Calculated properties

Ru (0001), bare, reaction [C5H6O2]H* + HfCp(OMe)3 → [C5H6O2]Hf(C5H5)(OMe)2* + MeOH (HfCp(OMe)3 = (cyclopentadienyl)trimethoxohafnium) at a full inhibitor layer of acetylacetone (enol) (bound by Hacac → C5H7O2* + ½ H2; 2.5 per nm²), A = 1.57 nm² per cell; rev-vdW-DF2//r2SCAN+rVV10 (remark: not checked against measurements); transition-state energy relative to the separated reactants: 0.29 eV; activation barrier relative to the adsorbed state: 1.04 eV; reaction energy to the adsorbed products, relative to the separated reactants: -0.39 eV; energy of the separated products relative to the separated reactants: 0.01 eV